Simulation summary

At the DFT-r2SCAN level, a gadolinium substitutional on gallium (Gd_Ga) in alpha-gallium(III) oxide shows a N_unpaired (excluding 4f, q = +1) of 1 and a N_unpaired (excluding 4f, q = 0) of 0.0.
At the DFT-r2SCAN level, a tantalum substitutional on dysprosium (Ta_Dy) in dysprosia (No. 206) (Wyckoff 24d, CN = 6 (O), d_avg = 2.28 Å) (remark: the spin is unsure) shows a N_unpaired (excluding 4f, q = +2) of 0.0, a N_unpaired (excluding 4f, q = +1) of 1, a N_unpaired (excluding 4f, q = 0) of 0.0 and a N_unpaired (excluding 4f, q = -1) of 1.